crystal, space group, system, method, remark, work function [eV]
NbW5Mo4, P4/mmm, "(101) face, slab thickness = 12.4 Å", HSE06 hybrid DFT, -, 3.87
ZrCoBC, -, "(100)-oriented film, thickness: approx. 10 Å, indexing: ordered cell, substitution: Pt for outermost Co", DFT (PBEsol), -, 4.63
IrRh2Zn, I-4m2, "(100) face, slab thickness = 3.8 Å", r²SCAN+SOC, -, 4.89
Zn2ZrGe2, Cmcm, "(001) face, slab thickness = 5.7 Å", DFT (PBEsol), -, 4.51
WRu2Zn, P4/mmm, "(110) face, slab thickness = 4.3 Å", HSE06 hybrid DFT, -, 4.78
ordered AlAs0.5Sb0.5, Amm2, "(010) face, slab thickness = 8.1 Å", N12-SX, -, 4.45
CaPd2NiGa4, R-3m, "(10-10) face, slab thickness = 4.8 Å", HSE06 hybrid DFT, -, 4.02
Mg3Au2In, Pmc21, "(110) face, slab thickness = 7.9 Å", TM, -, 3.93
Zr4BTe4, C2/m, "(010) face, slab thickness = 3.7 Å", r2SCAN meta-GGA, -, 4.05
CaAuGa, -, "(100) film, about 8 Å thick (on the ordered crystal's own axes), with Ba for the outermost Ca", DFT (PBEsol), -, 2.18
Ir3Al4, R-3m, "(0001) face, slab thickness = 20.2 Å", DFT (PBEsol), -, 4.51
FeSbSe, P21/c, "(100) surface, 11.3 Å film", DFT (PBEsol), -, 4.56
NbW4Mo, Cmm2, "(010) face, slab thickness = 13.4 Å", HISS, -, 4.89
CaRu2C2, I4/mmm, "(100) face, slab thickness = 3.8 Å", HISS+SOC, doubtful, 4.20
In3Te, P4/mmm, "(110) face, slab thickness = 11.1 Å", r²SCAN+SOC, -, 4.11
ZrTiNbN3, C2/c, "(010) surface, 14.0 Å film", r²SCAN+D3(BJ)+SOC, -, 2.85